Simulation summary

formula  symmetry  theory  remark  magnetic moment [μB/atom]
trigonal CaTi$_3$Bi$_4$  P$\bar{3}$m1, no. 164  r2SCAN  the magnetic order is undecided  0.41
tetragonal Sr$_2$Pt$_4$Si$_2$AsP  I$\bar{4}$m2, no. 119  r2SCAN  -  0.00
triclinic Pb$_7$Ni$_8$FeI$_8$O$_{48}$  P1, no. 1  r2SCAN  the magnetic order is undecided  0.00
monoclinic Cr$_4$Sn$_3$Ge(PO$_4$)$_8$  Cm, no. 8  r2SCAN+U  -  0.00
orthorhombic Y$_2$InSe  Cmcm, no. 63  r2SCAN+rVV10  -  0.00
triclinic Hf$_8$Ge(CN$_2$)$_{15}$N$_2$  P1, no. 1  r2SCANh  -  0.00
L10 TiIr  -  r2SCAN  -  0.00
monoclinic Cd$_3$Se$_2$S  Cc, no. 9  r2SCANh  -  0.00
Ho3ScO6  R-3  HSE06  4f moments left out  0.00
Ga2AlSb3  I-4m2  r2SCAN  -  0.00
orthorhombic Cd$_3$BeS$_4$  Pmn2$_1$, no. 31  r2SCAN  -  0.00
rhombohedral Fe$_8$Al$_3$  R$\bar{3}$m, no. 166  r2SCAN  -  1.77
orthorhombic MgNiIn  Fddd, no. 70  r2SCAN  -  0.00
triclinic Mg$_4$Al$_3$Os(HPO$_4$)$_4$(PO$_4$)$_4$·8H$_2$O  P1, no. 1  r2SCAN  the magnetic order is undecided  0.01
tetragonal Ba$_{16}$YZr$_7$O$_{32}$  P4/mmm, no. 123  r2SCAN  the magnetic order is undecided  0.02
LuBi2O4Br  P4/mmm  r2SCAN  -  0.00